Calculations on Zr_Hf–V_Hf in o-HfO2 (Pca2_1) with DFT-r2SCAN (remark: Zr_Hf–v_Hf can rearrange into a lower defect; v_Hf can rearrange into a lower defect) yield an E_b for Zr_Hf^0 + V_Hf^2- -> (Zr_Hf-V_Hf)^2- (> 0 is attractive) of 0.08 eV.